Simulation summary

At the GGA-PBEsol level, V_Mo× in NbMoCr₂Al₂C₂ (P3m1) (32-atom cell, chemical potentials of the pure elements) (remark: doubtful: it includes the strain energy of another functional's geometry) shows a defect formation enthalpy ΔH_f of 2.17 eV.
According to GGA-PBEsol, V_Ga× (site 6 of 6) in Ga₆As₅Sb (P1) (24-atom cell, chemical potentials of the pure elements) (remark: doubtful) has a defect formation enthalpy ΔH_f of 2.43 eV.
According to rVV10, V_Te× (site 1 of 5) in Bi₂Sb₂STe₅ (Cm) (30-atom cell, chemical potentials of the pure elements) has a defect formation enthalpy ΔH_f of 1.41 eV.
At the PET-OMat-S (machine-learned potential) level, a neutral C-on-Si antisite (site 6 of 7) in Si7C (Cm) (32-atom cell, C-rich) shows a defect formation enthalpy ΔH_f of 2.58 eV.
According to GGA-PBEsol, V_In× in ScInN₂ (P3m1) (36-atom supercell at -2% equibiaxial strain parallel to (0001), pure elements as reservoirs) has a defect formation enthalpy ΔH_f of 6.73 eV.
According to GGA-PBE, Ge_Si× in GeSiC₂ (P-4m2) (32-atom cell, chemical potentials of the pure elements) has a defect formation enthalpy ΔH_f of 1.26 eV.
According to r²SCAN, a neutral O vacancy (site 3 of 3) in NbTi3O8 (Cmmm) (24-atom cell, from the pure elements) has a defect formation enthalpy ΔH_f of 5.97 eV.
At the r²SCAN level, a neutral vanadium antisite on the W site in WVSe₄ (P-6m2) (24-atom cell, chemical potentials of the pure elements) (remark: doubtful: it includes the strain energy of another functional's geometry) shows a defect formation enthalpy ΔH_f of -0.41 eV.
According to GGA-PBE, V_Cl× in Na₃Cl₂I (P-3m1) (24-atom cell, chemical potentials of the pure elements) has a defect formation enthalpy ΔH_f of 4.38 eV.
At the r²SCAN level, a neutral C vacancy (site 3 of 3) in Ta8C5 (R-3m) (26-atom cell, Ta-rich) shows a defect formation enthalpy ΔH_f of 0.09 eV.
According to PBEsol+D3, Oᵢ× in PbFCl-type CaFBr (24-atom cell, chemical potentials of the pure elements) (remark: doubtful: it includes the strain energy of another functional's geometry) has a defect formation enthalpy ΔH_f of 0.51 eV.
According to GGA-PBE, a neutral Sc vacancy in α-ScHO2 (Pnma) (32-atom cell, from the pure elements) has a defect formation enthalpy ΔH_f of 13.39 eV.
At the GGA-PBE level, Si_Pt× in orthorhombic PtSi (Pnma) (32-atom host supercell, Pt-rich regime) shows a defect formation enthalpy ΔH_f of 4.36 eV.
According to PET-MAD-S 1.6 (machine-learned potential), a neutral Se vacancy in orthorhombic PdSe2 (Pbca) (24-atom cell, Se-rich) (remark: doubtful: it includes the strain energy of another functional's geometry) has a defect formation enthalpy ΔH_f of 1.40 eV.
According to SevenNet-0 (machine-learned potential), Sb_P× in Ga₂PSb (P-4m2) (32-atom cell, chemical potentials of the pure elements) has a defect formation enthalpy ΔH_f of 0.61 eV.
At the LDA level, a neutral S-on-P antisite in KLi2PS4 (I-42m) (32-atom cell, from the pure elements) (remark: doubtful) shows a defect formation enthalpy ΔH_f of 3.06 eV.
At the GGA-PBEsol level, V_Au× in delafossite AuAlO₂ (R-3m) (28-atom cell, chemical potentials of the pure elements) shows a defect formation enthalpy ΔH_f of 0.11 eV.
According to GGA-PBE, Be_Al× in Be₄CuAl (Cm) (36-atom supercell at -4.5% equibiaxial strain parallel to (110), pure elements as reservoirs) has a defect formation enthalpy ΔH_f of -0.22 eV.
According to WC, a neutral Mg-on-Li antisite in LiMg2Pt (R-3m) (under +2% of biaxial strain in the (111) plane, 32-atom cell, from the pure elements) has a defect formation enthalpy ΔH_f of 0.30 eV.
According to SevenNet-0+D3(BJ) (machine-learned potential), S_Se× in Mo₄S₇Se (P3m1) (48-atom cell, chemical potentials of the pure elements) has a defect formation enthalpy ΔH_f of -0.53 eV.
According to GGA-PBEsol, a neutral Sn-on-Te antisite in rock-salt SnTe (Fm-3m) (32-atom cell, Te-rich) has a defect formation enthalpy ΔH_f of 1.80 eV.
At the GGA-PBE level, a neutral O vacancy (site 1 of 2) in HfZrGe2O8 (I-4) (24-atom cell, from the pure elements) shows a defect formation enthalpy ΔH_f of 3.76 eV.
At the PBE+D3(BJ) level, Snᵢ× in HfSn₃S₈ (Cm) (24-atom cell, chemical potentials of the pure elements) (remark: doubtful) shows a defect formation enthalpy ΔH_f of -0.13 eV.
At the r2SCAN+rVV10 level, Liᵢ× in WMoS₄ (P-6m2) (24-atom cell, chemical potentials of the pure elements) (remark: doubtful: it includes the strain energy of another functional's geometry) shows a defect formation enthalpy ΔH_f of -0.42 eV.
At the GGA-PBEsol level, Baᵢ× in BaSrCd₄P₄ (C2/m) (30-atom cell, chemical potentials of the pure elements) shows a defect formation enthalpy ΔH_f of 1.08 eV.
According to GGA-PBEsol, V_Cu× in černýite (Cu₂CdSnS₄) (32-atom cell, chemical potentials of the pure elements) has a defect formation enthalpy ΔH_f of 0.83 eV.
At the MACE-MPA-0 (machine-learned potential) level, Nᵢ× in VTaC₂ (P4/mmm) (32-atom cell, chemical potentials of the pure elements) shows a defect formation enthalpy ΔH_f of 2.80 eV.
According to GGA-PBE, a neutral S-on-Cu antisite in CuGaS2 (P4/mmm) (32-atom cell, from the pure elements) (remark: doubtful: it includes the strain energy of another functional's geometry) has a defect formation enthalpy ΔH_f of 1.55 eV.
According to GGA-PBE, a neutral Sb-on-Al antisite (next to 3 As and 1 Sb) in Al3As2Sb (Cm) (30-atom cell, from the pure elements) has a defect formation enthalpy ΔH_f of 2.05 eV.
According to GGA-PBEsol, V_W× in W₂B (I4/mcm) (24-atom host supercell, W-rich regime) has a defect formation enthalpy ΔH_f of 2.85 eV.
At the MACE-MPA-0 (machine-learned potential) level, a neutral S vacancy (4-fold site) in Co9S8 (I4/mmm) (34-atom cell, S-rich) shows a defect formation enthalpy ΔH_f of 3.07 eV.
According to PBE+D3(BJ), Te_In× in InTe (P6₃/mmc) (32-atom host supercell, Te-rich regime) (remark: doubtful) has a defect formation enthalpy ΔH_f of 0.98 eV.